DFT results

Compound & Case & Method & Remark & Result \\
\hline
gaseous SiH3OO & name: silylperoxyl radical & ωB97M-V without VV10//ωB97X-D3(BJ) & not checked against measurements & mean static electronic polarizability 5.46 Å³ \\
amorphous Al2O3 film surface with an areal OH density of 7.2/nm² & reaction O-H* + IMe → O* and (IMe·H)* (IMe = 1,3-dimethylimidazol-2-ylidene), 10 Pa gas pressure, 1.11 nm² cell & transition-state theory on ωB97M-V//r2SCAN+rVV10 & r2SCAN+rVV10 missed its lab check on sticking probabilities; no saddle was found; one patch of a glass that a learned potential made; the slab has a lower form & log10 of the forward rate per site in s⁻¹, ignoring the reverse reaction (250 °C) 4.4 \\
gas-phase dissociative electron attachment e⁻ + Hf(NMe2)3(OEt) → Hf(NMe2)2(OEt)⁻ + NMe2 & - & B2GP-PLYP-D3(BJ)//ωB97X-D3(BJ) & not checked against measurements & thermochemical threshold energy at 0 K 3.91 eV \\
gas-phase reaction Ge(OMe)4 + H2O → Ge(OH)(OMe)3 + MeOH & - & PBE0-D3(BJ) & not checked against measurements; the barrier from the reactants' complex may be much higher & activation enthalpy at 298 K (one step, from separated reactants) 46.8 kJ/mol; activation entropy at 298 K and 1 bar (one step, from separated reactants) -165 J/(mol K) \\
dissociation of CH3* into CH2* and H* on the Si-terminated TiSi(210) surface (lattice parameters b < c < a) & - & optB88-vdW//rev-vdW-DF2 & the same calculation in rev-vdW-DF2 missed its lab check & activation barrier from the adsorbed reactant 0.91 eV \\
gaseous Cu(C7H10)(tfac) (C7H10 has SMILES C=C(C)C#CCC) & from the crystal with space group P-1, 2 formula units per primitive cell & rev-vdW-DF2 & - & dipole moment 3.40 D; lowest harmonic wavenumber 21 cm-1; mean Cu-O bond length 1.933 Å; mean Cu-C bond length 1.936 Å \\
aqueous ligand substitution [Ga(H2O)6]³⁺ + C3H10N2 → [Ga(C3H10N2)(H2O)4]³⁺ + 2 H2O & ligand, in any protonation state: 1,3-diaminopropane & ωB97M-V/SMD//B3LYP-D4 with 12 explicit outer waters plus a DLPNO-CCSD(T) correction found without them & the same calculation in ωB97M-V/SMD missed its lab check; the method's mean absolute error on like measurements is 2.3 log units & log10 of the binding constant at 25 °C 11.6 \\
melt-quenched amorphous InGaZnO4 (quench rate 3 K/ps) & O atom (of a hydroxyl; neighbours Ga at 1.91 Å (which has 5 O), In at 2.31 Å (3 O); H at 0.967 Å; 0.97 Å from the defect) at interstitial H (charge -1; as a hydroxyl; nearest metals Ga at 2.4 Å, In at 2.6 Å, Ga at 2.7 Å, Ga at 2.9 Å and Zn at 3.1 Å) & r2SCAN ΔSCF & a learned potential made the glass; metals trap two of the electrons, and in HSE06 such forms are almost never as stable as charge +1; without the cell's charged background, about 0.2 eV higher per unit of positive charge & core-level O 1s binding-energy shift (relative to its element's mean in the defect-free film) 0.70 eV \\